Calculated properties

formula, symmetry, system, method, remark, result
tetragonal CaIrAl5Ga, P4mm, -, LDA, doubtful: it includes the strain energy of another functional's geometry, mixing energy relative to CaIrGa6 and CaIrAl6 in the P4/mmm structure -81.51 meV per atom
rhombohedral Y4Zn3Al, R-3m, "(10-10) surface, 4.3 Å thick layer", GGA-PBEsol, -, γ_surf 1.30 J m-2
rhombohedral Gd2CCl, R-3m, "(11-20) surface, 5.5 Å thick layer", HSE, doubtful: it includes the strain energy of another functional's geometry, γ_surf 1.16 J m-2
trigonal Ga6N4PAs, P3m1, "neutral N vacancy (site 2 of 4), pure-element reservoirs, 36-atom supercell", PBEsol+D3(BJ), doubtful: it includes the strain energy of another functional's geometry, E_f 3.34 eV
tetragonal Ta2MoCo, P4/mmm, "(110) surface, 8.9 Å thick layer", SG4, -, work function φ 4.56 eV
triclinic In2Ga7BN10, P1, -, r²SCAN, -, average electron effective mass 0.16 m0
monoclinic MgCrP2O7, C2, -, HSE, -, calculated largest gap near E_F 4.141 eV; calculated HOMO-LUMO gap 4.141 eV; maximum spin magnetic moment on a single atom 3.406 Bohr magnetons
chalcopyrite CuBSe2, -, "Mn at the B position, 1 out of 10", GGA-PBEsol, -, calculated largest gap near E_F 0.538 eV; calculated HOMO-LUMO gap 0.000 eV
tetragonal Zr2Sb, I4/mmm, "(100) surface, 10.2 Å thick layer", optB86b-vdW, -, DOS near E_F (about ±0.2 eV) 1.093 states/eV per atom
tetragonal lithium hexafluorostannate, P42/mnm, "(001) surface, 4.6 Å thick layer", MS-PBEl, -, ionization potential (IP) 8.77 eV
orthorhombic WRh5, Amm2, "neutral Rh vacancy (site 5 of 5), supercell of 36 atoms, under tungsten-rich conditions", BEEF-vdW, doubtful: it includes the strain energy of another functional's geometry, E_f 1.80 eV
hexagonal Y6PtIn2, P-62m, "Pb at the In position, 1 out of 6", HSE, -, substitution energy E_sub -0.35 eV
tetragonal Nb8In, I4/mmm, "(110) surface, 20.8 Å thick layer", rMS-RPBEl, -, work function φ 4.38 eV
monoclinic SnGe4Si, Pm, "neutral antisite Si on the Sn sublattice (next to 4 Ge), simulation box of 24 atoms", r2SCAN+rVV10, -, DOS near E_F (about ±0.4 eV) 0.041 states/eV per atom
orthorhombic Zr2CuP, Amm2, "Mn at the Cu position, 1 out of 7", MACE-MPA-0 (machine-learned potential), -, substitution energy E_sub 0.07 eV
tetragonal Sr2MgIr4Sb3, P-4m2, "neutral Mg self-interstitial, pure-element reservoirs, 30-atom supercell", r²SCAN, -, E_f 2.62 eV
tetragonal LaYPd2, P4/mmm, "neutral H interstitial, pure-element reservoirs, 32-atom supercell", HSE, doubtful: it includes the strain energy of another functional's geometry, E_f -0.37 eV
hexagonal PtAg5, P-62m, -, HSE, -, calculated VBM–CBM gap 0.00 eV
rhombohedral Sn3Si5Ge8, R3m, -, HSE, -, DOS near E_F (about ±0.4 eV) 0.023 states/eV per atom
cubic ScCo4Zn, F-43m, "Mg at the Zn position, 1 out of 4", HISS, -, DOS near E_F (about ±0.4 eV) 0.275 states/eV per atom; spin polarization around the Fermi energy 34.26 %; total magnetic moment per cell 26.89 Bohr magnetons; maximum spin magnetic moment on a single atom 2.072 Bohr magnetons
cubic ScWCr4, F-43m, "neutral antisite Cr on the Sc sublattice, simulation box of 24 atoms", r2SCAN+rVV10, -, DOS near E_F (about ±0.4 eV) 0.724 states/eV per atom; spin polarization around the Fermi energy 18.29 %; total magnetic moment per cell 3.667 Bohr magnetons; maximum spin magnetic moment on a single atom 2.967 Bohr magnetons
TiWB2, Pmc21, "neutral Ti-on-W antisite, 32-atom cell", r2SCAN+SOC, -, DOS near E_F (about ±0.4 eV) 0.222 states/eV per atom
Al5NP3As, Imm2, "(100) surface, 7.5 Å film", HSE12s, -, ionization potential (IP) 5.69 eV
monoclinic bismuth pyrotitanate, C2/m, -, LDA, -, average electron effective mass 0.79 m0